First-principles data

Formula & Space group & Method & Shear modulus μ [GPa] & Modulus of elasticity in tension [GPa] \\
\hline
Ir4Cu & P-3m1 & r2SCAN meta-GGA & 150 & 389 \\